First-principles data

- gaseous MoO(NMe2)2, name: bis(dimethylamido)oxomolybdenum: binary-encounter-Bethe (BEB) theory on Hartree-Fock orbitals with an ωB97M-V threshold (remark: not checked against measurements; Hartree-Fock's electronic state may differ from DFT's) peak electron-impact total ionization cross section (TICS) 21.5 Å², position of the maximum in the electron ionisation cross-section 78 eV
- decomposition of adsorbed CCCCC to adsorbed CCCC and adsorbed atomic carbon over the Si-terminated (011) surface of MnP-structured RhSi (lattice constants b < a < c): rev-vdW-DF2 (remark: not checked against measurements) ΔE of reaction with adsorbates at infinite separation 0.89 eV
- non-crystalline Ga-Zn oxide of metal composition Ga:Zn = 1:1, O atom (bonded to 2 Ga and 1 Zn; 2.89 Å from the defect) at interstitial H (charge -1; as a hydroxyl; nearest metals Ga at 2.2 Å, Ga at 2.4 Å, Zn at 2.4 Å, Zn at 2.6 Å and Zn at 2.7 Å): LAK on r2SCAN geometries (remark: such values missed their lab check; a learned potential made the glass; metals trap two of the electrons, and in HSE06 such forms are almost never as stable as charge +1; includes a lasting rearrangement of the glass) nuclear quadrupole coupling constant C_Q of ¹⁷O 5.93 MHz
- non-crystalline Ga-Zn oxide of metal composition Ga:Zn = 1:2, O atom (bonded to 4 Zn; 3.01 Å from the defect) at an O vacancy holding one H (charge -1; as H on metal; the missing O was bonded to 4 Zn; nearest metals Zn at 1.6 Å, Zn at 1.8 Å, Zn at 1.9 Å, Zn at 2.1 Å and Zn at 2.9 Å): HSE06 on r2SCAN geometries (remark: such values missed their lab check; a learned potential made the glass; it may ionize in a larger cell; metals trap two of the electrons, and in HSE06 such forms are almost never as stable as charge +1) nuclear quadrupole coupling constant C_Q of ¹⁷O -2.57 MHz
- aqueous conversion of [Cu(C5H7NO4)(H2O)]⁻ (distorted T-shaped, singlet, ligand bound by 1 amine N and 1 carboxyl O) to [Cu(C5H7NO4)(H2O)3]⁻ (tetrahedral, singlet, ligand bound by 1 amine N), balanced by liquid water; ligand, in any protonation state: L-glutamate: r2SCAN-D4/SMD//B3LYP-D4 with no outer waters (remark: not checked against measurements) standard-state Gibbs free energy change (25 °C) 20.3 kJ mol⁻¹
- gas-phase dissociative electron attachment e⁻ + MoOCl(NMe2) → MoCl(NMe2)⁻ + O: B2GP-PLYP-D3(BJ)//ωB97X-D3(BJ) (remark: not checked against measurements; a ground state's spin is unsure) 0 K thermochemical limit for the reaction 5.75 eV
- amorphous InGaZnO4, O atom (bonded to 2 In and 1 Zn; 3.61 Å from the defect) at an O vacancy holding one H (charge -1; as H on metal; the missing O was bonded to 3 In and 1 Ga; nearest metals In at 2.1 Å, In at 2.3 Å, Ga at 2.4 Å, In at 2.6 Å and Ga at 3.7 Å): HSE06 on r2SCAN geometries (remark: such values missed their lab check; a learned potential made the glass; metals trap two of the electrons, and in HSE06 such forms are almost never as stable as charge +1) nuclear quadrupole coupling constant C_Q of ¹⁷O 4.03 MHz
- the gas-phase dissociation SrCl → Sr + Cl: r2SCAN-D4//ωB97X-D3(BJ) (remark: not checked against measurements) ΔE_diss(0 K) 4.61 eV
- intermediate in the aqueous cleavage of the Ga-N bond of Ga(OH)2(H2O)-NHGa(OH)2(H2O) (a cluster model of GaN) by H2O2 (keeping its O-O bond), 3 further explicit waters, etchant at 1 mol/L, a path on which the metal first binds the new group; at this point: with the bond whole and a new group other than water on the metal: B3LYP-D4/C-PCM Ga–N_LG distance (LG: leaving group) 1.972 Å
- otherwise H-covered Si(110), band of the bend of SiH bonded to two Cl and Si (the higher in wavenumber of 2 such; one mode per cell) at the reacting site after the step SiH2Cl2(g) → SiHCl2* + H* (at two bonded surface atoms (bare Si and bare Si)), 1.3 nm² cell: rev-vdW-DF2 (remark: not checked against measurements; the product may have lower forms) IR band intensity per simulation cell (electric field along the surface normal) 0.0 km/mol
- clean W(110) surface, isopropoxodimethylaluminium adsorbed on a full inhibitor layer of aniline (bound by aniline → C6H6N* + ½ H2; 2.0 per nm²), less one molecule per cell,, 1.48 nm² cell: optB88-vdW//r2SCAN+rVV10 (remark: not checked against measurements) ΔE_ads for the molecularly adsorbed state (negative = stable) -2.36 eV
- aqueous oxidation of the Si-Si bond of Si(GeH3)2(OH)-SiH3 (a cluster model of SiGe) by HO2⁻, 3 further explicit waters, etchant at 1 mol/L, multistep oxidation: r2SCAN-D4/SMD//B3LYP-D4 (remark: this method missed its lab check; the change with temperature is unreliable) common logarithm of the transition-state theory (TST) rate per bond per second in 1 molar etchant at 80 °C 6.6
- HCOOH* + O* -> HCOO* + OH* on Ru (0001): harmonic transition-state theory on rev-vdW-DF2 (remark: this method missed its lab check on barriers) log10(kf/s⁻¹) at 200 °C, per site at unit coverages 9.3, log10(kf/s⁻¹) at 300 °C, per site at unit coverages 9.9, log10(kf/s⁻¹) at 400 °C, per site at unit coverages 10.4, log₁₀(k_−1/s⁻¹), reverse step, per site with θ = 1 for each reacting adsorbate, T = 300 °C 7.2
- nitrogen incorporated in place of oxygen in an amorphous oxide of In, Ga and Zn in the atomic ratio 3:1:2, at an O site originally bonded to Ga at 1.95 Å, In at 2.08 Å, In at 2.19 Å, In at 2.27 Å: HSE06 (relaxed in HSE06) (remark: a learned potential made the glass; not checked against measurements, and a related check on crystals missed; one site in one model) effective Hubbard correlation energy U of the defect -0.91 eV
- a rearranged form of amorphous Si3N4 with NH2 and NH, after replacing 2.6 NH2 per nm² by Br, 1.16 nm² cell: r2SCAN+rVV10 (remark: one patch of a glass that a learned potential made) broken backbonds per supercell 0.0
- 2H-molybdenum diselenide, P-for-Se substitution (PSe), in the growth that favours it most, with chemical potentials relative to the elements of -0.28 eV for P and -0.55 eV for Se: r2SCAN+rVV10 with HSE06 band edges (remark: not checked against measurements) formation energy (charge 0, Fermi level at VBM) 1.33 eV, formation energy (charge -1, Fermi level at VBM) 1.42 eV, formation energy with the Fermi level at midgap 0.73 eV
- free-standing HfO₂ slab (parent phase: polar orthorhombic Pca21, orientation: (011), cation layers: 8), polar axis c, with 2 × (O replaced by 2 F) on each face per 37 Å² cell: r2SCAN+rVV10 (remark: not checked against measurements) CN_eff (cation layer 1 from the polarization's positive face) 5.6, CN_eff (cation layer 2 from the polarization's positive face) 6.9, CN_eff (cation layer 3 from the polarization's positive face) 6.5, CN_eff (cation layer 4 from the polarization's positive face) 6.5, CN_eff (cation layer 5 from the polarization's positive face) 6.5, CN_eff (cation layer 6 from the polarization's positive face) 6.6
- few-layer WSe₂ (N = 3) in the AbA CaC AbA configuration, sites lettered from the bottom, anions in capitals: DFT-LDA (remark: not checked against measurements) average electrostatic potential at the atoms of layer 2 relative to those of layer 1 (layers numbered from the bottom) 75.9 mV, average electrostatic potential at the atoms of layer 3 relative to those of layer 2 (layers numbered from the bottom) -75.9 mV
- the reaction cyclo[CH2CH2CH2CH2CH2]* → cyclo[CH2CH2CH2CH2CH]* + H* on Si-terminated CoSi2(111): rev-vdW-DF2 breaking C-H bond distance at the TS 1.50 Å, abs(ν_imag) at the TS, rigid slab 1154 cm^-1, total net Bader charge of the adsorbed species in the TS geometry -0.29 e, change in forward activation energy on including zero-point energy -0.16 eV
- MgCu₄In [F-43m], (001) top surface, current along [110], single crystal with fully diffuse surfaces: r2SCAN + a Boltzmann size-effect model (remark: not checked against measurements; its bulk resistivity comes from a calculation that missed its lab check) electrical resistivity as a 5 nm thin film at 295 K 14.9 micro-ohm cm, electrical resistivity as a 10 nm thin film at 295 K 12.3 micro-ohm cm, electrical resistivity as a 20 nm thin film at 295 K 10.7 micro-ohm cm
- GaSb(110) clean surface, reaction Mg (adatom) + Ga (top layer) → Mg (top layer) + Ga (adatom) (an adatom's exchange into the top layer), 1.58 nm² cell: rev-vdW-DF2//r2SCAN+rVV10 (remark: not checked against measurements) reaction energy 0.14 eV, reaction energy into the product at the optimal site identified 0.03 eV
- amorphous WO₃, OH coverage 4.1 nm⁻² (native WOx model), reaction Mo(C6H6)2 → C12H11Mo* + H* (by C-H scission), 1.46 nm² cell: r2SCAN+rVV10 (remark: this method missed its lab check on barriers; a higher saddle may lie on the way; a lower path may exist; a structure isn't fully relaxed; one patch of a glass that a learned potential made; the path was followed in a higher electronic state) ETS − E(separated reactants) 0.27 eV
- ScNiP [Pnma], r2SCAN structure, axes b < a < c: r2SCAN + Boltzmann transport with a constant mean free path (remark: this method missed its lab check; its Fermi surface is small, so slight doping could change this greatly; the mean Hall coefficient's sign depends on the scattering that is assumed; the bands' parts of the mean Hall coefficient nearly cancel, so unequal scattering could change even its sign; so anisotropic that a polycrystal's value can lie far from the mean) initial slope dρ_H/dB of the ordinary Hall resistivity for B ∥ a at 295 K (negative if electron-like) -387 ×10⁻¹⁰ m³/C, ordinary Hall coefficient for B ∥ b and ωcτ ≪ 1 at 295 K (RH < 0 for electrons) 10.2 ×10⁻¹⁰ m³/C, low-field ordinary Hall coefficient RH at 295 K for B ∥ c 247 ×10⁻¹⁰ m³/C, directionally averaged low-field Hall coefficient R0 at T = 295 K -43.3 ×10⁻¹⁰ m³/C
- phosphorus-doped oxide (PSG) with 1 P per 8 Si (Si₃₂P₄O₇₄ cell), one CO2 molecule, at one cell's bottleneck, in a ring of 10 Si and 10 O atoms, centred 2.09 Å from the nearest atom of the undisturbed glass, closest contact C to O 2.52 Å: r2SCAN on r2SCAN+rVV10 geometries (remark: not checked against measurements; the glass is a bond-switching model) ETS − E_gas for permeation (TS: highest point of the easiest path through the glass, gas: free-gas reference state) 1.01 eV, migration energy Em (deepest site to the peak of the lowest-barrier path across the glass) 1.19 eV
- non-crystalline In-Zn oxide of metal composition In:Zn = 1:3, O atom (bonded to 1 In and 3 Zn; 3.89 Å from the defect) at an O vacancy holding one H (charge -1; as H on metal; the missing O was bonded to 1 In and 3 Zn; nearest metals Zn at 1.5 Å, Zn at 1.8 Å, In at 2.0 Å, Zn at 2.5 Å and Zn at 3.1 Å): r2SCAN meta-GGA (remark: not checked against measurements; a learned potential made the glass; it may ionize in a larger cell; metals trap two of the electrons, and in HSE06 such forms are almost never as stable as charge +1; without the cell's charged background, about 0.2 eV higher per unit of positive charge; with the core hole its sign may differ) initial-state O 1s core-level binding energy shift relative to the O average in the defect-free film 0.06 eV, O 1s binding energy shift without final-state effects, relative to the same atom in the absence of the defect -0.08 eV
- amorphous Ga2O3, Ga atom (neighbours O at 1.88, 1.88, 1.89, 1.94 and 2.20 Å; nearest metal Ga at 3.05 Å; 3.13 Å from the defect) at interstitial H (charge +1; as a hydroxyl; nearest metals Ga at 2.3 Å, Ga at 2.4 Å, Ga at 2.5 Å, Ga at 2.7 Å and Ga at 3.1 Å): HSE06 on r2SCAN geometries (remark: such values missed their lab check; a learned potential made the glass) ⁷¹Ga quadrupolar coupling constant C_Q -21.6 MHz, electric field gradient asymmetry parameter 0.74
- amorphous oxide with a metal composition of In:Ga:Zn = 1:3:2, O atom (bonded to 1 In, 1 Ga and 2 Zn at 1.93 to 2.26 Å), defect-free, quenched sample 2: LAK on r2SCAN geometries (remark: such values missed their lab check; a learned potential made the glass) nuclear quadrupole coupling constant C_Q of ¹⁷O -3.24 MHz
- homonuclear pair of neutral xenon atoms in isolation, lowest electronic state found, relative to the separate atoms: scalar-relativistic r2SCAN (remark: this method missed its lab check on noble gases' repulsion below 80 eV) potential energy of interaction with the atoms 0.35 Å apart 10358.9 eV, potential energy of interaction with the atoms 0.4 Å apart 7232.9 eV, potential energy of interaction with the atoms 0.45 Å apart 5189.4 eV, potential energy of interaction with the atoms 0.5 Å apart 3816.1 eV, potential energy of interaction with the atoms 0.6 Å apart 2115.2 eV, potential energy of interaction with the atoms 0.7 Å apart 1283.5 eV
- one Se atom on free-standing graphene with a six-atom hole (one ring), where it lands: rev-vdW-DF2 on r2SCAN+rVV10 geometries size of the largest atomic moment that opposes the main one (in its PAW sphere) 0.51 μB, size of the largest atomic moment (in its PAW sphere) 0.51 μB
- bare W(110) versus amorphous SiO2 with 4.1 OH per nm², initial uptake of isopropoxodimethylaluminium after the inhibitor acetylacetone (enol) (100 Pa; a full layer wherever it stays), precursor at 10 Pa: transition-state theory on rev-vdW-DF2//r2SCAN+rVV10 (no better than guessing on published processes) (remark: this method missed its lab check on sticking probabilities; first steps on ideal surfaces, not a film's selectivity; one patch of a glass that a learned potential made; the limits are for a further step that takes 1 s or no time; the reference surface relaxed to a lower form; the slab has a lower form; this approach missed its lab check on selectivity; uptake on SiO2 may be too high; uptake on W(110) is rough) lower limit of log10 of the uptake-rate ratio W(110)/SiO₂ at 150 °C -15.7, lower limit of log10 of the uptake-rate ratio W(110)/SiO₂ at 250 °C -16.5, lower limit of log10 of the uptake-rate ratio W(110)/SiO₂ at 350 °C -17.0, upper bound for the uptake rate on W(110) relative to that on SiO₂, as log10, at 150 °C -13.0, upper bound for the uptake rate on W(110) relative to that on SiO₂, as log10, at 250 °C -11.9, upper bound for the uptake rate on W(110) relative to that on SiO₂, as log10, at 350 °C -11.0
- first intermediate in the aqueous cleavage of the Si-O bond of SiF3-OB(OH)2 (a cluster model of borosilicate glass) by OH⁻, 3 further explicit waters, etchant at 1 mol/L, associative path; at this point: adduct: ωB97M-V/SMD//B3LYP-D4 Si–O(leaving group) Wiberg bond index 0.66, IAO atomic charge at the Si centre 2.01 e, leaving O atom charge (IAO) -0.89 e
- SiCl₂F₂(a) → SiClF₂(a) + Cl(a) step on the C49-TiSi₂(021) slab terminated by Si (bulk cell with a < c < b): optB88-vdW//rev-vdW-DF2 (remark: the same calculation in rev-vdW-DF2 missed its lab check; the saddle is mainly another motion than the bond's breaking) intrinsic activation energy of the surface step, from the adsorbed reactant 0.52 eV, ETS − E(gas-phase reactant) 0.13 eV